## Sm3MnAlS7 (space group P63)
Boltzmann equation in r2SCAN results
fraction of the phonon thermal conductivity carried by interband tunneling at 300 K (r2SCAN BTE): 12.35 %
average frequency-normalised phonon broadening at 300 K at the r2SCAN level: 2.4 %

## thallium copper zirconium selenide TlCuZrSe₃ (space group Cmcm, orthorhombic)
DFT-HSE06 results
computed E_gap: 1.05 eV

## Ti₄WIr₃ intermetallic (space group Im3̄m, cubic)
DFT-r2SCAN results
volumetric mass density: 13.18 g/cm^3
signed distance to the hull of all other phases (positive above): 9 meV/atom
energy of cohesion: 6.80 eV per atom
DOS at E_F: 0.60 per eV per atom

## beryllium aluminum sulfide BeAl₂S₄ (space group I4̄2m, tetragonal)
r2SCAN+rVV10 results
cell volume per atom: 19.0 Å³ per atom